Relaxed structures from a DFT study of interstitial Na at the perfect basal screw dislocation in ZnO (P63mc)

They can include metastable forms and reference structures, such as a clean host or a free molecule. Learned potentials proposed many of the starting structures, and made any amorphous part.

The defect in the dipole's cell (NaO288Zn288, charge +1), relaxed in r2SCAN:
577
Lattice="16.8602 -15.5683 1.6174 16.7856 15.5684 -1.618 0 0 12.941" pbc="T T T"
O 23.572 7.446 -0.729
Zn 10.507 8.033 -0.612
Zn 21.721 8.109 -0.515
O 21.72 10.08 -0.484
O 21.723 4.846 -0.441
Zn 12.371 5.469 -0.39
O 12.377 7.44 -0.448
O 17.979 7.472 -0.405
Zn 16.108 8.095 -0.38
O 16.115 10.066 -0.369
Zn 12.383 10.658 -0.441
Zn 17.976 10.705 -0.38
Zn 21.751 2.872 -0.293
O 16.115 4.864 -0.313
Zn 17.973 5.504 -0.326
O 17.98 12.677 -0.294
Zn 16.11 13.293 -0.268
O 12.339 2.263 -0.189
O 17.966 2.266 -0.171
Zn 16.096 2.897 -0.143
O 16.135 -0.323 0.119
O 21.836 -0.303 0.116
Zn 17.99 0.304 0.107
Zn 12.37 0.304 0.191
O 3.935 2.298 0.218
Zn 30.12 2.902 0.195
O 17.992 -2.904 0.309
Zn 16.117 -2.298 0.294
O 12.375 -2.922 0.378
Zn 21.783 -2.309 0.401
O 10.529 -0.308 0.409
O 26.374 2.216 0.391
Zn 7.711 2.866 0.468
Zn 10.522 -2.272 0.573
Zn 23.696 0.226 0.573
O 7.713 4.844 0.607
Zn 26.375 5.467 0.584
O 10.514 -5.513 0.66
Zn 23.624 -4.934 0.725
O 23.6 -2.961 0.755
Zn 6.791 -4.846 0.941
Zn 24.564 2.844 0.932
O 24.523 4.813 0.929
Zn 24.513 8.102 0.884
O 27.389 -5.564 1.02
O 6.786 -2.872 0.999
Zn 9.554 5.45 1.028
O 9.555 7.428 1.007
Zn 27.4 -2.317 1.138
O 20.778 7.469 1.095
Zn 20.778 10.713 1.131
Zn 4.927 -2.258 1.22
O 13.312 4.855 1.229
Zn 20.779 5.499 1.168
O 15.178 7.461 1.237
Zn 13.307 8.074 1.171
Zn 18.913 8.105 1.211
O 13.319 10.045 1.18
O 18.916 10.076 1.234
Zn 15.178 10.688 1.25
O 29.263 -2.941 1.293
Zn 6.779 0.361 1.289
O 9.486 2.242 1.256
O 20.77 2.257 1.326
O 18.918 4.87 1.288
Zn 15.172 5.491 1.303
O 15.186 12.659 1.349
Zn 18.91 13.308 1.325
O 27.487 -0.361 1.407
O 4.939 -0.287 1.438
Zn 13.287 2.89 1.43
Zn 18.906 2.903 1.438
O 32.985 -0.302 1.521
Zn 1.202 0.333 1.509
Zn 29.307 0.309 1.503
O 15.155 2.265 1.469
O 18.963 -0.316 1.719
Zn 15.179 0.299 1.728
Zn 20.814 0.311 1.713
O 15.202 -13.28 1.76
Zn 18.937 -12.642 1.762
O 13.325 -0.324 1.807
O 29.2 2.272 1.829
Zn 4.879 2.927 1.838
O 18.944 -10.668 1.926
Zn 15.196 -10.071 1.924
O 15.184 -2.916 1.912
Zn 18.937 -2.297 1.919
O 13.329 -10.697 2.007
Zn 20.81 -10.052 2.017
O 15.189 -8.096 2
Zn 18.941 -7.465 2.012
O 18.947 -5.483 2.006
Zn 15.185 -4.892 2
O 20.813 -2.882 2.033
Zn 13.314 -2.295 1.99
Zn 9.539 0.329 2.014
Zn 27.345 2.881 1.99
O 20.809 -8.075 2.126
Zn 13.318 -7.489 2.074
O 13.322 -5.513 2.09
Zn 20.815 -4.874 2.102
O 6.709 2.259 2.061
O 9.573 -8.126 2.247
O 9.566 -2.892 2.192
O 24.724 -0.384 2.163
O 27.322 4.848 2.203
Zn 6.761 5.479 2.23
Zn 24.566 -7.509 2.334
O 24.576 -5.527 2.345
Zn 9.58 -4.865 2.272
Zn 24.611 -2.354 2.333
Zn 23.575 5.502 2.524
O 23.57 7.469 2.499
O 7.726 -5.494 2.555
Zn 26.443 -4.924 2.624
Zn 7.738 -2.242 2.623
O 23.527 2.217 2.613
O 10.511 4.842 2.644
Zn 10.5 8.062 2.621
Zn 21.715 8.117 2.707
O 21.719 10.088 2.746
O 26.44 -2.95 2.751
O 3.99 -2.884 2.833
O 21.717 4.877 2.798
Zn 12.366 5.479 2.844
O 12.366 7.451 2.788
O 17.977 7.477 2.827
Zn 12.375 10.667 2.794
Zn 17.977 10.707 2.849
Zn 30.177 -2.293 2.914
O 7.787 -0.272 2.864
Zn 10.482 2.881 2.877
Zn 21.698 2.917 2.937
O 16.111 4.866 2.921
Zn 17.967 5.51 2.895
Zn 16.105 8.098 2.853
O 16.115 10.069 2.868
O 17.979 12.678 2.94
Zn 26.448 0.281 2.978
O 12.338 2.262 3.042
Zn 16.109 13.295 2.969
O 2.137 -0.29 3.126
O 30.212 -0.325 3.126
Zn 3.997 0.35 3.064
Zn 32.063 0.32 3.148
O 17.961 2.267 3.053
Zn 16.087 2.899 3.083
O 16.127 -0.324 3.347
Zn 17.976 0.304 3.311
O 18.005 -13.269 3.381
Zn 16.139 -12.654 3.378
O 21.747 -0.3 3.419
Zn 12.366 0.303 3.414
Zn 23.571 0.367 3.443
Zn 30.132 2.904 3.449
O 16.138 -10.681 3.543
Zn 18.004 -10.053 3.544
O 17.997 -2.901 3.538
Zn 16.117 -2.299 3.527
O 3.936 2.299 3.454
O 21.752 -10.668 3.634
Zn 12.398 -10.079 3.628
O 18.002 -8.076 3.632
Zn 16.127 -7.478 3.617
O 16.132 -5.5 3.619
Zn 17.997 -4.883 3.62
O 12.376 -2.919 3.607
Zn 21.764 -2.308 3.646
O 10.526 -0.309 3.64
O 26.338 2.227 3.598
O 12.378 -8.106 3.694
Zn 21.757 -7.463 3.739
O 21.756 -5.474 3.73
Zn 12.382 -4.891 3.705
Zn 7.713 2.869 3.704
Zn 10.521 -2.273 3.806
O 7.715 4.846 3.841
Zn 26.395 5.509 3.815
Zn 10.519 -7.474 3.857
O 10.517 -5.501 3.892
O 23.611 -8.107 3.955
Zn 23.629 -4.888 3.952
O 23.607 -2.901 3.959
Zn 24.579 2.963 4.124
Zn 24.509 8.107 4.12
O 27.372 -5.53 4.25
Zn 6.793 -4.846 4.173
O 6.788 -2.871 4.233
O 24.531 4.906 4.152
O 9.549 7.44 4.236
Zn 9.553 5.461 4.261
O 20.77 7.507 4.325
Zn 27.383 -2.297 4.368
Zn 20.756 5.547 4.388
Zn 13.301 8.083 4.405
Zn 18.901 8.122 4.443
O 13.312 10.054 4.412
Zn 20.779 10.714 4.365
O 29.236 -2.929 4.526
Zn 4.928 -2.26 4.453
Zn 6.782 0.361 4.523
O 9.487 2.241 4.492
O 13.307 4.86 4.461
O 18.905 4.889 4.521
Zn 15.166 5.497 4.534
O 15.172 7.467 4.47
O 18.913 10.09 4.468
Zn 15.173 10.693 4.483
O 27.406 -0.333 4.589
O 20.735 2.288 4.575
O 15.172 12.665 4.581
Zn 18.912 13.307 4.558
O 4.941 -0.288 4.672
Zn 1.202 0.334 4.748
Zn 29.249 0.305 4.726
O 15.148 2.269 4.697
Zn 13.278 2.895 4.661
Zn 18.855 2.93 4.669
O 32.987 -0.303 4.767
Zn 15.154 0.302 4.945
Zn 20.688 0.356 4.934
O 15.21 -13.279 5.002
Zn 18.939 -12.64 5
O 13.306 -0.325 5.036
O 18.9 -0.322 4.968
O 15.177 -2.92 5.139
O 29.168 2.271 5.059
Zn 4.881 2.929 5.072
O 13.334 -10.696 5.25
O 18.946 -10.665 5.162
Zn 15.201 -10.07 5.162
O 15.188 -8.095 5.234
Zn 18.943 -7.461 5.247
O 18.952 -5.477 5.24
Zn 15.183 -4.894 5.233
Zn 13.309 -2.294 5.222
Zn 18.918 -2.308 5.163
O 24.687 -0.308 5.188
Zn 9.543 0.328 5.25
Zn 27.313 2.881 5.218
Zn 20.812 -10.045 5.251
Zn 13.317 -7.487 5.314
O 13.318 -5.512 5.326
Zn 20.815 -4.858 5.347
O 20.812 -2.851 5.294
O 6.709 2.259 5.295
O 20.811 -8.067 5.359
O 9.568 -2.889 5.427
O 27.312 4.846 5.434
O 9.581 -8.093 5.481
Zn 9.581 -4.864 5.508
Zn 6.763 5.483 5.462
Zn 24.563 -7.484 5.568
O 24.567 -5.498 5.575
Zn 24.582 -2.283 5.561
O 23.567 7.487 5.738
O 7.726 -5.487 5.79
O 23.477 2.476 5.778
Zn 23.569 5.516 5.772
Zn 10.498 8.068 5.849
Zn 26.43 -4.886 5.859
Zn 7.739 -2.243 5.858
O 10.511 4.845 5.876
Zn 21.71 8.124 5.948
O 26.405 -2.905 5.98
Zn 23.316 0.612 6.01
O 21.685 4.966 6.034
O 12.363 7.454 6.022
O 21.718 10.096 5.984
Zn 12.368 10.676 6.028
O 3.992 -2.882 6.068
Zn 30.163 -2.287 6.146
O 7.789 -0.272 6.099
Zn 10.484 2.883 6.111
Zn 12.367 5.482 6.08
Zn 17.956 5.528 6.131
O 17.972 7.492 6.062
Zn 16.098 8.105 6.088
O 16.112 10.075 6.099
Zn 17.974 10.714 6.085
Zn 26.393 0.296 6.188
Zn 21.591 3.037 6.182
O 16.103 4.874 6.154
O 17.977 12.684 6.173
Zn 16.107 13.297 6.197
O 30.176 -0.317 6.345
Zn 4.001 0.349 6.298
O 12.341 2.263 6.28
O 17.935 2.281 6.29
Zn 16.058 2.91 6.319
O 2.142 -0.29 6.36
Zn 32.034 0.317 6.378
Zn 17.89 0.321 6.538
O 18.007 -13.268 6.619
Zn 16.142 -12.654 6.622
O 16.064 -0.332 6.575
O 21.781 -0.232 6.743
Zn 12.37 0.303 6.654
O 3.938 2.299 6.688
Zn 30.111 2.896 6.68
O 16.139 -10.681 6.783
Zn 18.005 -10.053 6.78
O 12.378 -2.917 6.844
O 17.971 -2.92 6.767
Zn 16.098 -2.304 6.761
O 26.285 2.227 6.817
O 21.754 -10.666 6.867
Zn 12.391 -10.081 6.867
O 12.376 -8.107 6.931
O 17.999 -8.075 6.864
Zn 16.122 -7.483 6.855
O 16.121 -5.506 6.855
Zn 12.383 -4.888 6.943
Zn 17.987 -4.899 6.855
Zn 21.767 -2.3 6.909
O 10.528 -0.309 6.878
Zn 7.714 2.867 6.937
Zn 21.761 -7.459 6.972
O 21.765 -5.47 6.962
Zn 10.522 -2.272 7.042
Zn 26.38 5.5 7.05
Zn 10.519 -7.465 7.102
O 10.517 -5.494 7.131
O 7.714 4.844 7.073
O 23.613 -8.102 7.186
Zn 23.631 -4.86 7.189
O 23.619 -2.86 7.198
Zn 6.793 -4.845 7.41
Zn 24.541 2.946 7.415
O 24.517 4.898 7.397
Zn 24.507 8.109 7.36
O 27.367 -5.523 7.467
O 6.789 -2.869 7.469
Zn 9.552 5.46 7.492
O 9.547 7.44 7.465
Zn 27.36 -2.286 7.613
O 20.764 7.528 7.572
Zn 13.303 8.083 7.639
O 13.314 10.055 7.638
Zn 20.777 10.714 7.604
Zn 4.928 -2.261 7.689
O 9.488 2.242 7.726
O 13.311 4.856 7.694
Zn 20.739 5.574 7.66
O 15.175 7.468 7.707
Zn 18.891 8.131 7.684
O 18.909 10.098 7.705
Zn 15.174 10.694 7.718
O 29.221 -2.918 7.756
O 27.353 -0.318 7.795
Zn 6.784 0.359 7.759
O 20.692 2.308 7.794
O 18.891 4.907 7.757
Zn 15.169 5.498 7.778
O 15.178 12.666 7.812
Zn 18.91 13.307 7.794
O 4.943 -0.288 7.908
O 15.153 2.268 7.946
Zn 13.282 2.891 7.901
Zn 18.814 2.957 7.913
O 32.984 -0.3 7.986
Zn 1.199 0.332 7.977
Zn 29.208 0.297 7.955
O 15.193 -13.28 8.234
Zn 18.941 -12.639 8.236
O 18.775 -0.354 8.174
Zn 15.159 0.3 8.207
Zn 20.502 0.396 8.216
O 13.307 -0.324 8.281
O 29.144 2.266 8.289
Zn 4.881 2.926 8.307
O 18.946 -10.665 8.398
Zn 15.192 -10.074 8.399
O 15.175 -2.92 8.384
Zn 18.896 -2.331 8.391
Zn 27.284 2.859 8.448
O 13.326 -10.702 8.485
Zn 20.813 -10.046 8.484
O 15.184 -8.099 8.473
Zn 18.938 -7.469 8.484
O 18.938 -5.486 8.478
Zn 15.18 -4.895 8.473
O 20.782 -2.893 8.501
Zn 13.307 -2.293 8.463
Zn 9.544 0.327 8.486
Zn 23.053 0.418 8.489
O 6.711 2.258 8.53
O 20.81 -8.068 8.588
Zn 13.314 -7.489 8.552
O 13.316 -5.515 8.564
Zn 20.806 -4.885 8.58
O 9.575 -8.1 8.716
Zn 9.581 -4.862 8.748
O 9.568 -2.889 8.665
O 27.3 4.829 8.664
Zn 6.763 5.476 8.695
Zn 24.56 -7.481 8.801
O 24.563 -5.493 8.808
Zn 24.601 -2.33 8.856
O 24.679 -0.4 8.863
O 7.726 -5.485 9.029
O 23.452 2.287 8.982
Zn 23.562 5.513 9.015
O 23.564 7.479 8.978
Zn 26.44 -4.916 9.101
Zn 7.739 -2.243 9.094
O 10.512 4.845 9.108
Zn 10.506 8.039 9.082
O 26.439 -2.947 9.232
Zn 21.711 8.126 9.196
O 21.717 10.096 9.224
O 3.99 -2.88 9.304
O 7.79 -0.271 9.336
Zn 10.483 2.882 9.345
O 21.692 4.92 9.262
Zn 12.371 5.472 9.315
O 12.375 7.443 9.256
O 17.974 7.488 9.304
Zn 16.1 8.103 9.326
O 16.112 10.073 9.335
Zn 12.378 10.669 9.262
Zn 17.974 10.712 9.326
Zn 30.168 -2.288 9.373
Zn 21.632 2.978 9.414
O 16.11 4.867 9.393
Zn 17.962 5.524 9.39
O 17.977 12.683 9.41
Zn 16.106 13.296 9.432
O 30.188 -0.317 9.548
Zn 3.999 0.347 9.532
Zn 26.39 0.276 9.479
O 12.34 2.264 9.517
O 17.955 2.267 9.543
O 2.138 -0.29 9.592
Zn 32.043 0.319 9.6
Zn 16.078 2.901 9.567
O 21.654 -0.288 9.731
Zn 16.136 -12.656 9.85
O 16.088 -0.328 9.833
Zn 17.927 0.306 9.841
O 18.002 -13.269 9.85
Zn 12.37 0.304 9.897
O 3.937 2.298 9.923
Zn 30.106 2.898 9.898
O 16.136 -10.684 10.016
Zn 18.002 -10.057 10.016
O 17.976 -2.911 10.021
Zn 16.101 -2.303 10.002
O 21.753 -10.669 10.101
Zn 12.376 -10.089 10.1
O 17.998 -8.08 10.103
Zn 16.123 -7.482 10.09
O 16.123 -5.505 10.092
Zn 17.988 -4.892 10.098
O 12.376 -2.92 10.083
Zn 21.747 -2.29 10.104
O 10.529 -0.308 10.116
O 26.289 2.228 10.07
O 12.37 -8.114 10.167
Zn 21.757 -7.473 10.209
O 21.755 -5.488 10.197
Zn 12.379 -4.893 10.18
Zn 7.713 2.865 10.172
Zn 10.511 -7.479 10.343
Zn 10.521 -2.272 10.28
O 7.714 4.843 10.31
Zn 26.359 5.464 10.284
O 23.613 -8.111 10.416
O 10.514 -5.505 10.369
Zn 23.62 -4.884 10.434
O 23.588 -2.895 10.475
Zn 6.793 -4.845 10.648
Zn 24.502 2.865 10.641
O 24.498 4.824 10.621
Zn 24.508 8.101 10.599
O 27.388 -5.558 10.698
O 6.788 -2.87 10.706
Zn 9.554 5.451 10.73
O 9.556 7.43 10.706
O 20.774 7.488 10.81
Zn 20.777 10.714 10.843
Zn 4.927 -2.261 10.925
Zn 27.389 -2.297 10.853
Na 23.563 0.266 10.883
O 13.313 4.853 10.932
Zn 20.77 5.525 10.907
O 15.178 7.462 10.943
Zn 13.306 8.074 10.875
Zn 18.907 8.116 10.923
O 13.318 10.045 10.877
O 18.913 10.085 10.941
O 29.255 -2.93 10.991
O 27.447 -0.332 11.025
Zn 6.782 0.359 10.994
O 9.487 2.242 10.961
O 20.762 2.264 11.034
O 18.913 4.876 10.994
Zn 15.172 5.492 11.014
Zn 15.176 10.691 10.956
Zn 18.909 13.307 11.031
O 4.941 -0.288 11.144
Zn 13.286 2.889 11.138
O 15.187 12.662 11.051
O 32.981 -0.3 11.217
Zn 1.198 0.331 11.211
Zn 29.278 0.309 11.18
O 15.154 2.267 11.184
Zn 18.894 2.911 11.157
O 18.937 -0.318 11.425
Zn 20.773 0.322 11.443
O 15.189 -13.28 11.465
Zn 18.938 -12.645 11.469
O 13.315 -0.325 11.52
Zn 15.166 0.301 11.455
O 29.167 2.273 11.524
Zn 4.88 2.925 11.543
O 18.943 -10.671 11.632
Zn 15.19 -10.074 11.632
O 15.177 -2.918 11.625
Zn 18.923 -2.3 11.629
O 13.323 -10.701 11.715
Zn 20.81 -10.056 11.72
O 15.185 -8.098 11.708
Zn 18.94 -7.467 11.719
O 18.944 -5.486 11.713
Zn 15.181 -4.894 11.71
O 20.802 -2.878 11.736
Zn 13.308 -2.295 11.7
Zn 9.542 0.328 11.721
Zn 27.298 2.86 11.682
O 20.807 -8.08 11.824
Zn 13.314 -7.492 11.784
O 13.317 -5.517 11.799
Zn 20.811 -4.872 11.812
O 6.71 2.258 11.766
O 9.567 -2.892 11.901
O 27.302 4.832 11.899
Zn 6.762 5.472 11.933
O 9.567 -8.129 11.952
Zn 24.565 -7.507 12.033
O 24.577 -5.523 12.039
Zn 9.579 -4.866 11.983
Zn 24.655 -2.415 12.098
O 7.725 -5.495 12.266
Zn 26.462 -4.97 12.333
Zn 7.739 -2.242 12.33
O 24.9 -0.527 12.258
O 23.56 2.153 12.307
O 10.512 4.842 12.348
Zn 23.58 5.474 12.253
O 26.503 -3.016 12.463
O 3.989 -2.882 12.541
Zn 30.176 -2.293 12.614
O 7.789 -0.271 12.572
Zn 10.483 2.88 12.582
Zn 26.56 0.261 12.737
O 2.136 -0.29 12.828
O 30.202 -0.32 12.801
Zn 3.996 0.348 12.768
Zn 32.058 0.319 12.842
O 18.001 -13.271 13.085
Zn 16.135 -12.656 13.08
O 16.136 -10.683 13.248
Zn 18.002 -10.057 13.249
O 21.751 -10.67 13.339
Zn 12.377 -10.09 13.332
O 18.001 -8.08 13.338
Zn 16.126 -7.479 13.323
O 16.13 -5.502 13.326
Zn 17.995 -4.884 13.329
O 12.372 -8.114 13.401
Zn 21.754 -7.484 13.442
O 21.749 -5.5 13.428
Zn 12.378 -4.895 13.414
Zn 10.51 -7.489 13.57
O 23.614 -8.113 13.656
